First-principles data

Task: estimate the PBE0-D3(BJ)/SMD//B3LYP-D4 result for Ge-O bond breaking by OH⁻(aq) in GeO₂ modeled as a Ge(OH)₃-OGe(OH)₃ cluster (3 additional explicit H₂O, etchant at 1 mol L⁻¹, associative reaction path) (remark: this method missed its lab check).
Answer: Gibbs energy change ΔG for forming the prereaction complex from the separated reactants at 25 °C -28.9 kJ mol⁻¹, free energy of TS1 (Ge–O formation with H transfer) relative to the isolated reactants at 25 °C -6.8 kJ mol⁻¹, Gibbs free energy of the intermediate (adduct) relative to the separated reactants at 25 °C -31.8 kJ mol⁻¹, ΔG of TS2 vs. separated reactants (Ge–O cleavage, 25 °C) 4.5 kJ mol⁻¹ and free energy of the product complex with respect to the isolated reactants at 25 °C -24.9 kJ mol⁻¹

Q: What does r2SCAN-D4/SMD//B3LYP-D4 give for the oxidation of the Si–H bond in Si(OH)F₂-H by H₂O₂ in aqueous solution (1 M etchant, +3 explicit H2O, multi-step oxidation) (remark: this method missed its lab check)?
A: The Gibbs energy change ΔG for forming the prereaction complex from the separated reactants at 25 °C is 14.4 kJ mol⁻¹, the Gibbs free energy of the intermediate (adduct) relative to the separated reactants at 25 °C is 27.7 kJ mol⁻¹, the second transition-state free energy at 25 °C for oxygen–hydrogen bond formation with hydrogen transfer and cleavage of the Si–H and O–O bonds, referenced to infinitely separated reactants is 48.5 kJ mol⁻¹ and the free energy of the product complex with respect to the isolated reactants at 25 °C is -442.9 kJ mol⁻¹.

Q: What does r2SCAN-D4/SMD//B3LYP-D4 give for H₂O₂-mediated Zr–O bond scission in the ZrO₂ model cluster Zr(OH)₃-OZr(OH)₃ in water without cleavage of the etchant's O–O bond (plus 3 explicit H2O, etchant conc. 1 M, route beginning with attachment of the incoming group to the metal) (remark: this method missed its lab check; includes the metal's uptake of water; the metal may hold too few waters; forms with a further bridge, which can be much lower, were left out)?
A: The Gibbs energy change ΔG for forming the prereaction complex from the separated reactants at 25 °C is -48.7 kJ mol⁻¹, the free energy of the Zr–O bond-forming transition state TS1 relative to the isolated reactants at 25 °C is -37.8 kJ mol⁻¹, the Gibbs free energy of the first intermediate (bond intact, new non-water ligand on the metal) relative to the separated reactants at 25 °C is -58.8 kJ mol⁻¹, the Gibbs free energy of the second transition state (H transfer) relative to the separated reactants at 25 °C is -62.5 kJ mol⁻¹, the G_rel of intermediate 2 after coordination of a new non-water ligand to the metal and before bond cleavage (25 °C, reference: separated reactants) is -81.2 kJ mol⁻¹ and the TS3 free energy relative to infinitely separated reactants (Zr–O bond-forming step with 3 H transfers, T = 25 °C) is -64.6 kJ mol⁻¹.

Q: What does r2SCAN-D4/SMD//B3LYP-D4 give for Si-O bond breaking by OH⁻ (aqueous, SiO_xN_y cluster model Si(NHSiH₃)(OSiH₃)(OH)-OSiH₃) (3 additional explicit H₂O, etchant at 1 mol L⁻¹, associative reaction path) (remark: this method missed its lab check)?
A: The Gibbs energy change ΔG for forming the prereaction complex from the separated reactants at 25 °C is -13.5 kJ mol⁻¹, the free energy of TS1 (Si–O formation with H transfer) relative to the isolated reactants at 25 °C is 32.7 kJ mol⁻¹, the Gibbs free energy of the intermediate (adduct) relative to the separated reactants at 25 °C is -2.2 kJ mol⁻¹, the ΔG of TS2 vs. separated reactants (Si–O cleavage, 25 °C) is 21.8 kJ mol⁻¹ and the free energy of the product complex with respect to the isolated reactants at 25 °C is -20.5 kJ mol⁻¹.

Task: estimate the PBE0-D3(BJ)/SMD//B3LYP-D4 result for the aqueous cleavage of the Si-N bond of Si(NH2)3-NHSiF3 (a cluster model of silicon nitride) by HF with H3O⁺ (3 further explicit waters, etchant at 1 mol/L, its parts already together, associative path) (remark: this method missed its lab check).
Answer: Gibbs energy change ΔG for forming the prereaction complex from the separated reactants at 25 °C -25.4 kJ mol⁻¹, free energy of TS1 (Si–O formation with H transfer) relative to the isolated reactants at 25 °C -2.5 kJ mol⁻¹, Gibbs free energy of the first intermediate (adduct) relative to the separated reactants at 25 °C -38.4 kJ mol⁻¹, Gibbs energy ΔG of the 2nd intermediate (addition complex) relative to the infinitely separated reactants at 25 °C -84.0 kJ mol⁻¹, ΔG(TS3, H transfer) vs. separated reactants at 25 °C -74.2 kJ mol⁻¹ and G(INT3, adduct) − G(separated reactants) at 25 °C -80.1 kJ mol⁻¹

Q: What does r2SCAN-D4/SMD//B3LYP-D4 give for the aqueous cleavage of the Si-Si bond of SiF-Si across the dimer of a nine-atom cage cut from Si(100) and capped with H (a cluster model of silicon) by HF (3 additional explicit H₂O, etchant at 1 mol L⁻¹, associative reaction path) (remark: this method missed its lab check)?
A: The Gibbs energy change ΔG for forming the prereaction complex from the separated reactants at 25 °C is 29.5 kJ mol⁻¹, the free energy of TS1 (Si–F formation with H transfer) relative to the isolated reactants at 25 °C is 50.0 kJ mol⁻¹, the Gibbs free energy of the first intermediate (adduct) relative to the separated reactants at 25 °C is 43.4 kJ mol⁻¹, the Gibbs energy change from the separated reactants to transition state 2 (Si–Si bond scission) at 25 °C is 69.9 kJ mol⁻¹, the free energy of intermediate 2, with the bond cleaved and a new group on the centre, relative to the isolated reactants at 25 °C is 59.1 kJ mol⁻¹ and the free energy of the product complex with respect to the isolated reactants at 25 °C is -63.8 kJ mol⁻¹.

Q: What does ωB97M-V/C-PCM//B3LYP-D4 give for the [B(OH)₂F-OSiH₃]⁻ + OH⁻ reaction (B–O bond cleavage, aqueous, cluster model of borosilicate glass) (microsolvated by 3 additional H2O, c(etchant) = 1 mol/L, dissociative path) (remark: this method missed its lab check; continuum solvation is poor at so high a charge)?
A: The Gibbs energy change ΔG for forming the prereaction complex from the separated reactants at 25 °C is 26.1 kJ mol⁻¹, the Gibbs energy of the first transition state relative to the separated reactants (B-O breaks, 25 °C) is 74.0 kJ/mol, the Gibbs free energy of the intermediate (bond cleaved, nothing in its place) relative to the separated reactants at 25 °C is 32.7 kJ mol⁻¹, the ΔG(isolated reactants → TS2) at 25 °C (B-O formation and 2 H transfers in TS2) is 72.0 kJ mol⁻¹ and the free energy of the product complex with respect to the isolated reactants at 25 °C is 3.7 kJ mol⁻¹.

Q: What does ωB97M-V/SMD//B3LYP-D4 give for the aqueous cleavage of the Si-N bond of Si(NH2)3-NHSiH3 (a cluster model of silicon nitride) by water (3 further explicit waters, in pure water, associative path) (remark: this method missed its lab check)?
A: The Gibbs energy change ΔG for forming the prereaction complex from the separated reactants at 25 °C is 13.5 kJ mol⁻¹, the free energy of the Si–O bond-forming transition state TS1 relative to the isolated reactants at 25 °C is 77.1 kJ mol⁻¹, the Gibbs free energy of the first intermediate (adduct) relative to the separated reactants at 25 °C is -5.3 kJ mol⁻¹, the Gibbs free energy of the second transition state (H transfer) relative to the separated reactants at 25 °C is 39.0 kJ mol⁻¹, the Gibbs energy ΔG of the 2nd intermediate (addition complex) relative to the infinitely separated reactants at 25 °C is 31.9 kJ mol⁻¹ and the G(INT3, adduct) − G(separated reactants) at 25 °C is 15.6 kJ mol⁻¹.

Q: What does LC-ωPBE-D3(BJ)/SMD//B3LYP-D4 give for H₂SO₄-mediated hydrolytic B-O cleavage of B(OH)₂-OSi(OH)₃ (a cluster representing borosilicate glass) in water (reactants plus 3 explicit H2O, preformed etchant complex conc. 1 M, associative mechanism) (remark: this method missed its lab check)?
A: The Gibbs energy change ΔG for forming the prereaction complex from the separated reactants at 25 °C is 23.0 kJ mol⁻¹, the free energy of the B–O bond-forming transition state TS1 relative to the isolated reactants at 25 °C is 51.4 kJ mol⁻¹, the Gibbs free energy of the first intermediate (adduct) relative to the separated reactants at 25 °C is 26.8 kJ mol⁻¹, the Gibbs energy ΔG of the 2nd intermediate (addition complex) relative to the infinitely separated reactants at 25 °C is 48.4 kJ mol⁻¹, the free energy at 25 °C of the third activated complex (cleavage of the B-O bond) with the separated reactants taken as zero is 54.1 kJ mol⁻¹ and the free energy of the product complex with respect to the isolated reactants at 25 °C is 17.5 kJ mol⁻¹.

Q: What does LC-ωPBE-D3(BJ)/SMD//B3LYP-D4 give for the Ge-S hydrolysis step in acidic wet etching of GeS₂ (modeled by the GeH₂(OH)-SGeH₃ cluster) with aqueous H₃O⁺ (explicit solvation by 3 extra waters, 1 molar etchant, direct channel, not via an adduct) (remark: this method missed its lab check; probably too high, as the hydronium must stay beside the bond)?
A: The Gibbs energy change ΔG for forming the prereaction complex from the separated reactants at 25 °C is 27.4 kJ mol⁻¹, the Gibbs free energy of the transition state (Ge–O formation, Ge–S cleavage, 2 H transfers) relative to the separated reactants at 25 °C is 105.2 kJ mol⁻¹ and the free energy of the product complex with respect to the isolated reactants at 25 °C is 51.1 kJ mol⁻¹.

Q: What does ωB97M-V/SMD//B3LYP-D4 give for the aqueous cleavage of the Si-O bond of Si(CH3)(OH)2-OSiH3 (a cluster model of a low-k organosilicate) by water (helped by H2SO4) (3 further explicit waters, etchant at 1 mol/L, its parts already together, associative path) (remark: this method missed its lab check)?
A: The Gibbs energy change ΔG for forming the prereaction complex from the separated reactants at 25 °C is 21.2 kJ mol⁻¹, the free energy of the Si–O bond-forming transition state TS1 relative to the isolated reactants at 25 °C is 70.8 kJ mol⁻¹, the Gibbs free energy of the first intermediate (adduct) relative to the separated reactants at 25 °C is 66.4 kJ mol⁻¹, the Gibbs free energy of the second transition state (H transfer) relative to the separated reactants at 25 °C is 69.1 kJ mol⁻¹, the Gibbs energy ΔG of the 2nd intermediate (addition complex) relative to the infinitely separated reactants at 25 °C is 67.6 kJ mol⁻¹ and the TS3 free energy vs. free reactants (H transfer with Si-O bond rupture, 25 °C) is 76.3 kJ mol⁻¹.

Q: What does LC-ωPBE-D3(BJ)/SMD//B3LYP-D4 give for the wet-etch step in which H₃PO₄ in water breaks the Si-O bond of the SiO₂ cluster model Si(OSiH₃)₃-OH (3 additional explicit H₂O, etchant at 1 mol L⁻¹, associative reaction path) (remark: this method missed its lab check)?
A: The Gibbs energy change ΔG for forming the prereaction complex from the separated reactants at 25 °C is 20.9 kJ mol⁻¹, the free energy of the Si–O bond-forming transition state TS1 relative to the isolated reactants at 25 °C is 58.3 kJ mol⁻¹, the Gibbs free energy of the first intermediate (adduct) relative to the separated reactants at 25 °C is 52.0 kJ mol⁻¹, the Gibbs free energy of the second transition state (H transfer) relative to the separated reactants at 25 °C is 64.7 kJ mol⁻¹, the Gibbs energy ΔG of the 2nd intermediate (addition complex) relative to the infinitely separated reactants at 25 °C is 56.2 kJ mol⁻¹ and the free energy at 25 °C of the third activated complex (cleavage of the Si-O bond) with the separated reactants taken as zero is 61.0 kJ mol⁻¹.

Q: What does ωB97M-V/C-PCM//B3LYP-D4 give for Si-O bond breaking by the HF/H₃O⁺ pair in the water-solvated Si(CH₃)₂(OH)-OSi(OH)₃ cluster model of a low-dielectric-constant organosilicate (direct reaction with 1 M pre-associated etchant without forming an adduct, 3 extra explicit solvent waters) (remark: this method missed its lab check)?
A: The Gibbs energy change ΔG for forming the prereaction complex from the separated reactants at 25 °C is 15.7 kJ mol⁻¹, the Gibbs free energy of the transition state (Si–F formation, Si–O cleavage, 3 H transfers) relative to the separated reactants at 25 °C is 85.2 kJ mol⁻¹ and the free energy of the product complex with respect to the isolated reactants at 25 °C is 5.4 kJ mol⁻¹.

Task: estimate the DLPNO-CCSD(T)/CBS//B3LYP-D4 plus ωB97M-V/SMD solvation result for Si–Si bond cleavage by water in the Si cluster model Si(OH)₃-SiH₂OH in the aqueous phase (associative pathway in pure water, 3 extra explicit H2O) (remark: this method missed its lab check).
Answer: Gibbs energy change ΔG for forming the prereaction complex from the separated reactants at 25 °C 7.5 kJ mol⁻¹, Gibbs free energy of the first intermediate (adduct) relative to the separated reactants at 25 °C 96.4 kJ mol⁻¹, Gibbs energy ΔG of the 2nd intermediate (addition complex) relative to the infinitely separated reactants at 25 °C 51.7 kJ mol⁻¹, Gibbs energy of the third transition state relative to the separated reactants (Si-Si breaks and H transfer, 25 °C) 122.1 kJ/mol, Gibbs free energy of intermediate 3 (bond cleaved, new group on the central atom) relative to the separated reactants at 25 °C 71.0 kJ mol⁻¹ and Gibbs energy ΔG of the 3-fold H-transfer transition state TS4 referenced to the separate reactants at 25 °C 90.0 kJ mol⁻¹

Task: estimate the PBE0-D3(BJ)/SMD//B3LYP-D4 result for Si–Si bond cleavage by water in the Si cluster model SiF₃-Si(SiH₃)₃ in the aqueous phase (associative pathway in pure water, 3 extra explicit H2O) (remark: this method missed its lab check).
Answer: Gibbs energy change ΔG for forming the prereaction complex from the separated reactants at 25 °C 24.7 kJ mol⁻¹, free energy of TS1 (Si–O formation with H transfer) relative to the isolated reactants at 25 °C 51.8 kJ mol⁻¹, Gibbs free energy of the first intermediate (adduct) relative to the separated reactants at 25 °C 6.9 kJ mol⁻¹, Gibbs energy change from the separated reactants to transition state 2 (Si–Si bond scission) at 25 °C 68.8 kJ mol⁻¹, free energy of intermediate 2, with the bond cleaved and a new group on the centre, relative to the isolated reactants at 25 °C 45.5 kJ mol⁻¹ and ΔG(separated reactants → TS3) at 25 °C with 3 H transfers in TS3 49.4 kJ mol⁻¹

Task: estimate the ωB97M-V/C-PCM//B3LYP-D4 result for HO₂⁻-mediated Ge–Ge bond oxidation of the Ge model cluster GeH₂F–GeH₃ in water (1 M etchant, +3 explicit H2O, multi-step oxidation) (remark: this method missed its lab check).
Answer: Gibbs energy change ΔG for forming the prereaction complex from the separated reactants at 25 °C 33.1 kJ mol⁻¹, first transition-state Gibbs energy referenced to infinitely separated reactants (germanium–oxygen bond formation and 2 hydrogen transfers, 25 °C) 23.1 kJ mol⁻¹, Gibbs free energy of the intermediate (adduct) relative to the separated reactants at 25 °C -21.5 kJ mol⁻¹ and free energy of the product complex with respect to the isolated reactants at 25 °C -384.1 kJ mol⁻¹

Task: estimate the ωB97M-V/C-PCM//B3LYP-D4 result for the aqueous cleavage of the Ge-Si bond of GeH2(SiH3)-SiH3 (a cluster model of SiGe) by acid hydrolysis with H3O⁺ (3 further explicit waters, etchant at 1 mol/L, direct path with no adduct) (remark: this method missed its lab check).
Answer: Gibbs energy change ΔG for forming the prereaction complex from the separated reactants at 25 °C 45.4 kJ mol⁻¹, Gibbs free energy of the transition state (Ge–O formation, Ge–Si cleavage, 2 H transfers) relative to the separated reactants at 25 °C 207.7 kJ mol⁻¹ and free energy of the product complex with respect to the isolated reactants at 25 °C 44.2 kJ mol⁻¹

Task: estimate the ωB97M-V/SMD//B3LYP-D4 result for the aqueous cleavage of the Si-O bond of Si(OSiH3)F2-OSiH3 (a cluster model of SiO2) by HF with H3O⁺ (3 further explicit waters, etchant at 1 mol/L, its parts already together, associative path) (remark: this method missed its lab check).
Answer: Gibbs energy change ΔG for forming the prereaction complex from the separated reactants at 25 °C 36.3 kJ mol⁻¹, free energy of TS1 (Si–F formation with H transfer) relative to the isolated reactants at 25 °C 47.5 kJ mol⁻¹, Gibbs free energy of the first intermediate (adduct) relative to the separated reactants at 25 °C 40.4 kJ mol⁻¹, Gibbs free energy of the second transition state (H transfer) relative to the separated reactants at 25 °C 43.0 kJ mol⁻¹, Gibbs energy ΔG of the 2nd intermediate (addition complex) relative to the infinitely separated reactants at 25 °C 41.4 kJ mol⁻¹ and free energy at 25 °C of the third activated complex (cleavage of the Si-O bond) with the separated reactants taken as zero 43.8 kJ mol⁻¹

Task: estimate the ωB97M-V/C-PCM//B3LYP-D4 result for the aqueous cleavage of the Si-N bond of Si(NH2)2F-NHSiH3 (a cluster model of silicon nitride) by water (helped by NH4⁺) (3 additional explicit H₂O, etchant at 1 mol L⁻¹, associative reaction path) (remark: this method missed its lab check).
Answer: Gibbs energy change ΔG for forming the prereaction complex from the separated reactants at 25 °C 31.1 kJ mol⁻¹, free energy of the Si–O bond-forming transition state TS1 relative to the isolated reactants at 25 °C 46.3 kJ mol⁻¹, Gibbs free energy of the first intermediate (adduct) relative to the separated reactants at 25 °C 40.3 kJ mol⁻¹, Gibbs free energy of the second transition state (H transfer) relative to the separated reactants at 25 °C 53.4 kJ mol⁻¹, Gibbs energy ΔG of the 2nd intermediate (addition complex) relative to the infinitely separated reactants at 25 °C 42.2 kJ mol⁻¹ and ΔG(separated reactants → TS3) at 25 °C with 2 H transfers in TS3 47.4 kJ mol⁻¹

Q: What does PBE0-D3(BJ)/SMD//B3LYP-D4 give for the H₃O⁺-assisted cleavage of the Si–N bond of SiF₃-NHSi(OH)₃ (a Si3N4 model cluster) by HF in water (reactants plus 3 explicit H2O, preformed etchant complex conc. 1 M, associative mechanism) (remark: this method missed its lab check)?
A: The Gibbs energy change ΔG for forming the prereaction complex from the separated reactants at 25 °C is 18.8 kJ mol⁻¹, the free energy of TS1 (Si–F formation with H transfer) relative to the isolated reactants at 25 °C is 38.7 kJ mol⁻¹, the Gibbs free energy of the first intermediate (adduct) relative to the separated reactants at 25 °C is 19.4 kJ mol⁻¹, the Gibbs free energy of the second transition state (H transfer) relative to the separated reactants at 25 °C is 25.2 kJ mol⁻¹, the Gibbs energy ΔG of the 2nd intermediate (addition complex) relative to the infinitely separated reactants at 25 °C is -16.9 kJ mol⁻¹ and the Gibbs energy at 25 °C of the third activated complex (formation of the Si–O bond and transfer of hydrogen) taking the separated reactants as zero is -2.6 kJ mol⁻¹.

Q: What does ωB97M-V/C-PCM//B3LYP-D4 give for the aqueous cleavage of the Si-N bond of SiH(OH)2-NHSiH3 (a cluster model of silicon nitride) by HF (3 further explicit waters, etchant at 1 mol/L, associative path) (remark: this method missed its lab check)?
A: The Gibbs energy change ΔG for forming the prereaction complex from the separated reactants at 25 °C is 26.2 kJ mol⁻¹, the free energy of the Si–F bond-forming transition state TS1 relative to the isolated reactants at 25 °C is 53.8 kJ mol⁻¹, the Gibbs free energy of the intermediate (adduct) relative to the separated reactants at 25 °C is -14.5 kJ mol⁻¹, the ΔG of TS2 vs. separated reactants (Si–N cleavage, 25 °C) is -7.1 kJ mol⁻¹ and the free energy of the product complex with respect to the isolated reactants at 25 °C is -39.6 kJ mol⁻¹.

Q: What does DLPNO-CCSD(T)/CBS//B3LYP-D4 plus ωB97M-V/SMD solvation give for the aqueous cleavage of the Ge-H bond of Ge(SiH3)3-H (a cluster model of SiGe) by water (3 further explicit waters, in pure water, direct path with no adduct) (remark: this method missed its lab check)?
A: The Gibbs energy change ΔG for forming the prereaction complex from the separated reactants at 25 °C is 22.5 kJ mol⁻¹, the transition-state Gibbs energy with respect to the separated reactants at 25 °C (Ge-O bond forming, Ge-H bond breaking, hydrogen transfer) is 216.3 kJ mol⁻¹ and the free energy of the product complex with respect to the isolated reactants at 25 °C is 39.2 kJ mol⁻¹.

Task: estimate the PBE0-D3(BJ)/SMD//B3LYP-D4 result for the reaction in water in which HO₂⁻ oxidizes the Ge-H bond of Ge(SiH₃)(OH)₂-H (a molecular model of SiGe) (3 extra explicit waters, c(etchant) = 1 mol/L, oxidation in one step) (remark: this method missed its lab check).
Answer: Gibbs energy change ΔG for forming the prereaction complex from the separated reactants at 25 °C 8.2 kJ mol⁻¹, Gibbs energy of activation Δ‡G at 25 °C referenced to the separated reactants (Ge–O and H–O bond making, Ge–H and O–O bond breaking) 86.4 kJ mol⁻¹ and free energy of the product complex with respect to the isolated reactants at 25 °C -370.2 kJ mol⁻¹

Q: What does DLPNO-CCSD(T)/CBS//B3LYP-D4 plus ωB97M-V/SMD solvation give for Ge-O bond breaking by HF₂⁻(aq) in SiGe modeled as a GeH₂(SiH₃)-OH cluster (3 additional explicit H₂O, etchant at 1 mol L⁻¹, associative reaction path) (remark: this method missed its lab check)?
A: The Gibbs energy change ΔG for forming the prereaction complex from the separated reactants at 25 °C is 22.5 kJ mol⁻¹, the Gibbs free energy of the first intermediate (adduct) relative to the separated reactants at 25 °C is 49.8 kJ mol⁻¹, the ΔG‡ of TS2 (2 H transfers) measured from the separated reactants at 25 °C is 65.5 kJ mol⁻¹, the Gibbs energy ΔG of the 2nd intermediate (addition complex) relative to the infinitely separated reactants at 25 °C is 30.2 kJ mol⁻¹ and the free energy of the product complex with respect to the isolated reactants at 25 °C is 15.7 kJ mol⁻¹.

Task: estimate the r2SCAN-D4/SMD//B3LYP-D4 result for aqueous Si-F hydrolysis on post-halogen-etch Si (Si(SiH₃)₃-F cluster) with H₃O⁺ as the acid (no further explicit waters, etchant at 1 mol/L, direct path with no adduct) (remark: this method missed its lab check; with so few waters the separated reactants lie too high, so the etchant seems too reactive).
Answer: Gibbs energy change ΔG for forming the prereaction complex from the separated reactants at 25 °C 20.7 kJ mol⁻¹, free energy of activation (ΔG‡) measured from the separate reactants for Si-F bond rupture accompanied by Si-O bond formation and hydrogen transfer at 25 °C 185.8 kJ mol⁻¹ and free energy of the product complex with respect to the isolated reactants at 25 °C 74.5 kJ mol⁻¹

Q: What does LC-ωPBE-D3(BJ)/SMD//B3LYP-D4 give for Sc-O bond breaking by F⁻(aq) in Sc₂O₃ modeled as a Sc(OH)F(H₂O)-OSc(OH)₂(H₂O) cluster (plus 3 explicit H2O, etchant conc. 1 M, route beginning with attachment of the incoming group to the metal) (remark: this method missed its lab check; includes the metal's uptake of water; the metal may hold too few waters; forms with a further bridge, which can be much lower, were left out)?
A: The Gibbs energy change ΔG for forming the prereaction complex from the separated reactants at 25 °C is -46.9 kJ mol⁻¹, the free energy of the Sc–F bond-forming transition state TS1 relative to the isolated reactants at 25 °C is -8.1 kJ mol⁻¹, the Gibbs free energy of the intermediate (bond intact, new non-water ligand on the metal) relative to the separated reactants at 25 °C is -75.0 kJ mol⁻¹, the ΔG of TS2 vs. separated reactants (Sc–O cleavage, 25 °C) is -25.3 kJ mol⁻¹ and the free energy of the product complex with respect to the isolated reactants at 25 °C is -49.5 kJ mol⁻¹.

Task: estimate the ωB97M-V/SMD//B3LYP-D4 result for the two-HF pathway for Hf–O cleavage in the Hf(OH)₃-OHf(OH)₃ model of HfO₂ in aqueous solution (route starting with metal binding of the new group, in 1 M pre-associated etchant with 3 extra explicit solvent waters) (remark: this method missed its lab check; includes the metal's uptake of water; the metal may hold too few waters; forms with a further bridge, which can be much lower, were left out).
Answer: Gibbs energy change ΔG for forming the prereaction complex from the separated reactants at 25 °C -101.1 kJ mol⁻¹, free energy of TS1 (Hf–F formation with H transfer) relative to the isolated reactants at 25 °C -96.3 kJ mol⁻¹, Gibbs free energy of the first intermediate (bond intact, new non-water ligand on the metal) relative to the separated reactants at 25 °C -169.7 kJ mol⁻¹, ΔG(isolated reactants → TS2) at 25 °C (Hf-F formation and 2 H transfers in TS2) -119.9 kJ mol⁻¹, G_rel of intermediate 2 after coordination of a new non-water ligand to the metal and before bond cleavage (25 °C, reference: separated reactants) -213.9 kJ mol⁻¹ and ΔG(separated reactants → TS3) at 25 °C with 2 H transfers in TS3 -152.7 kJ mol⁻¹

Task: estimate the PBE0-D3(BJ)/SMD//B3LYP-D4 result for the aqueous cleavage of the Si-O bond of Si(OH)-O at a corner of the prism Si6O9, on the edge between its two triangles, whose other corners bear H (a cluster model of SiO2) by HF (3 additional explicit H₂O, etchant at 1 mol L⁻¹, associative reaction path) (remark: this method missed its lab check).
Answer: Gibbs energy change ΔG for forming the prereaction complex from the separated reactants at 25 °C 18.1 kJ mol⁻¹, free energy of the Si–F bond-forming transition state TS1 relative to the isolated reactants at 25 °C 49.2 kJ mol⁻¹, Gibbs free energy of the first intermediate (adduct) relative to the separated reactants at 25 °C 41.8 kJ mol⁻¹, ΔG‡ of TS2 (2 H transfers) measured from the separated reactants at 25 °C 63.7 kJ mol⁻¹, Gibbs energy ΔG of the 2nd intermediate (addition complex) relative to the infinitely separated reactants at 25 °C 61.1 kJ mol⁻¹ and free energy at 25 °C of the third activated complex (cleavage of the Si-O bond) with the separated reactants taken as zero 66.4 kJ mol⁻¹

Task: estimate the LC-ωPBE-D3(BJ)/SMD//B3LYP-D4 result for the attack by water, facilitated by aqueous H₂PO₄⁻, that cleaves the Si–N linkage of a Si(OH)₃-NH₂ cluster representing silicon nitride (3 additional explicit H₂O, etchant at 1 mol L⁻¹, associative reaction path) (remark: this method missed its lab check).
Answer: Gibbs energy change ΔG for forming the prereaction complex from the separated reactants at 25 °C 7.5 kJ mol⁻¹, first transition-state Gibbs energy referenced to infinitely separated reactants (silicon–oxygen bond formation and 2 hydrogen transfers, 25 °C) 17.8 kJ mol⁻¹, Gibbs free energy of the intermediate (adduct) relative to the separated reactants at 25 °C -13.7 kJ mol⁻¹, ΔG of TS2 vs. separated reactants (Si–N cleavage, 25 °C) 6.2 kJ mol⁻¹ and free energy of the product complex with respect to the isolated reactants at 25 °C -55.9 kJ mol⁻¹

Q: What does ωB97M-V/C-PCM//B3LYP-D4 give for the wet-etch step in which H₃PO₄ in water breaks the Si-N bond of the SiCN cluster model Si(OH)₃-N(CH₃)₂ (3 additional explicit H₂O, etchant at 1 mol L⁻¹, associative reaction path) (remark: this method missed its lab check)?
A: The Gibbs energy change ΔG for forming the prereaction complex from the separated reactants at 25 °C is -28.8 kJ mol⁻¹, the free energy of the Si–O bond-forming transition state TS1 relative to the isolated reactants at 25 °C is -16.5 kJ mol⁻¹, the Gibbs free energy of the intermediate (adduct) relative to the separated reactants at 25 °C is -44.8 kJ mol⁻¹, the ΔG of TS2 vs. separated reactants (Si–N cleavage, 25 °C) is -19.1 kJ mol⁻¹ and the free energy of the product complex with respect to the isolated reactants at 25 °C is -103.2 kJ mol⁻¹.

Q: What does r2SCAN-D4/SMD//B3LYP-D4 give for the wet-etch step in which HCl in water breaks the Si-O bond of the SiO₂ cluster model SiF₃-OSiH₃ (reactants plus 3 explicit H2O, preformed etchant complex conc. 1 M, associative mechanism) (remark: this method missed its lab check)?
A: The Gibbs energy change ΔG for forming the prereaction complex from the separated reactants at 25 °C is 21.1 kJ mol⁻¹, the free energy of the Si–O bond-forming transition state TS1 relative to the isolated reactants at 25 °C is 40.2 kJ mol⁻¹, the Gibbs free energy of the first intermediate (adduct) relative to the separated reactants at 25 °C is 33.2 kJ mol⁻¹, the Gibbs free energy of the second transition state (H transfer) relative to the separated reactants at 25 °C is 57.8 kJ mol⁻¹, the Gibbs energy ΔG of the 2nd intermediate (addition complex) relative to the infinitely separated reactants at 25 °C is 34.9 kJ mol⁻¹ and the TS3 free energy relative to infinitely separated reactants (Si–Cl bond-forming step with 2 H transfers, T = 25 °C) is 67.4 kJ mol⁻¹.

Q: What does ωB97M-V/SMD//B3LYP-D4 give for the wet-etch step in which HF in water breaks the Ge-Si bond of the SiGe cluster model Ge(SiH₃)₂F-SiH₃ (3 additional explicit H₂O, etchant at 1 mol L⁻¹, associative reaction path) (remark: this method missed its lab check)?
A: The Gibbs energy change ΔG for forming the prereaction complex from the separated reactants at 25 °C is 24.7 kJ mol⁻¹, the Gibbs free energy of the intermediate (adduct) relative to the separated reactants at 25 °C is 39.8 kJ mol⁻¹, the Gibbs free energy of TS2 (Ge–Si bond cleavage with H transfer) relative to the separated reactants at 25 °C is 155.6 kJ mol⁻¹ and the free energy of the product complex with respect to the isolated reactants at 25 °C is -3.8 kJ mol⁻¹.